harmonic transition-state theory on optB88-vdW//rev-vdW-DF2 gives the reaction RuOF4* → RuF4* + O* on Ru(0001) precovered with 11.8 F per nm² (1.02 nm² cell) (remark: the same calculation in rev-vdW-DF2 missed its lab check on clean surfaces' barriers; may be too fast, as any rise to the separated fragments isn't counted) a log10 k_fwd (s⁻¹) at 200 °C of -3.7, a log10 k_fwd (s⁻¹) at 300 °C of -1.3, a log10 k_fwd (s⁻¹) at 400 °C of 0.3 and a log₁₀ of the reaction probability per gas-surface collision at 300 °C, without blocking by the layer of -14.4. harmonic transition-state theory on RPBE//rev-vdW-DF2 gives the reaction AlCl* + H* → Al* + HCl* on Al-terminated D023-ZrAl3(110) (remark: only an estimate, as no saddle converged) a 200 °C forward rate constant per site at unit coverages, log10(k/s⁻¹) of -6.1, a 300 °C forward rate constant per site at unit coverages, log10(k/s⁻¹) of -2.6, a 400 °C forward rate constant per site at unit coverages, log10(k/s⁻¹) of -0.1 and a log₁₀(k_−1/s⁻¹), reverse step, per site with θ = 1 for each reacting adsorbate, T = 300 °C of 8.7. harmonic transition-state theory on r²SCAN+rVV10//rev-vdW-DF2 predicts that the reaction Ni(acac)2* + H* → Ni(acac)* + Hacac* on Al/Ni-terminated NiAl(110) precovered with 11.0 H per nm² (1.64 nm² cell, Hacac: acetylacetone (enol), acac: acetylacetonate) (remark: the same calculation in rev-vdW-DF2 missed its lab check on clean surfaces' barriers; a lower path, on which other bonds change too, may exist; only an estimate, as no saddle converged; may be too fast, as any rise to the separated fragments isn't counted) has a 200 °C forward rate constant per site at unit coverages, log10(k/s⁻¹) of 1.8, a 300 °C forward rate constant per site at unit coverages, log10(k/s⁻¹) of 4.0 and a 400 °C forward rate constant per site at unit coverages, log10(k/s⁻¹) of 5.5. harmonic transition-state theory on optB88-vdW//rev-vdW-DF2 predicts that the Langmuir–Hinshelwood step NH3* + O* → NH2* + OH* on the (111) surface of Rh precovered with 11.9 O per nm² (simulation cell of 1.01 nm² in the surface plane) (remark: the same calculation in rev-vdW-DF2 missed its lab check on clean surfaces' barriers) has a 200 °C forward rate constant per site at unit coverages, log10(k/s⁻¹) of -4.7, a 300 °C forward rate constant per site at unit coverages, log10(k/s⁻¹) of -1.7, a 400 °C forward rate constant per site at unit coverages, log10(k/s⁻¹) of 0.5 and a log₁₀(k_−1/s⁻¹), reverse step, per site with θ = 1 for each reacting adsorbate, T = 300 °C of 6.5.